Computed values

3C-silicon carbide [#216], platinum interstitial (Pt_i), charge state +2 by HSE06 hybrid DFT (remark: from a small supercell, whose images affect the defect strongly) -> 3rd shortest Pt–Si interatomic distance 2.46 Å, k_stretch(Pt–Si) for the 3rd nearest Si 6.4 eV/Å², Pt–C distance (4th nearest C atom) 2.46 Å, spring constant along the line from platinum to the 4th closest carbon atom 3.3 eV/Å²